- CaCd3, (111) thin film, ~13 Å thick, outermost Ca replaced by La: DFT (PBEsol) (remark: doubtful) mean density of states in a window of roughly ±0.2 eV centred on EF 0.694 states/eV per atom
- SrAl4 (space group I4/mmm): r2SCAN meta-GGA mean density of states in a window of roughly ±0.2 eV centred on EF 0.226 states/eV per atom
- dhcp cobalt, (0001) face, 4.0 Å thick film: DFT (PBE) mean density of states in a window of roughly ±0.2 eV centred on EF 0.740 states/eV per atom, degree of spin polarisation around EF -56.36 %, largest atomic spin magnetic moment 1.732 Bohr magnetons
- GdYGe2 (space group Amm2): r2SCAN meta-GGA mean density of states in a window of roughly ±0.2 eV centred on EF 0.498 states/eV per atom, mean Fermi speed 4.472 10⁵ m/s, degree of spin polarisation around EF -7.75 %, largest atomic spin magnetic moment 7.133 Bohr magnetons